Calculated properties

Q: What does HISS give for fluorine substituting for oxygen in amorphous indium gallium zinc oxide (In:Ga:Zn = 2:1:1) (at an O site originally bonded to In at 2.10 Å, In at 2.17 Å, In at 2.19 Å, In at 2.38 Å, Fermi level at the conduction band minimum, against ½F2 and ½O2) (remark: a learned potential made the glass; not checked against measurements; one site in one model)?
A: The formation energy of the defect in the +1 charge state is -0.26 eV.

Task: estimate the HISS result for fluorine substituting for oxygen in amorphous indium gallium zinc oxide (In:Ga:Zn = 2:1:3) (at an O site originally bonded to Zn at 1.89 Å, In at 2.05 Å, In at 2.12 Å, Fermi level at the conduction band minimum, against ½F2 and ½O2) (remark: a learned potential made the glass; not checked against measurements; one site in one model; includes a lasting rearrangement of the glass).
Answer: formation energy of the defect in the -1 charge state 0.19 eV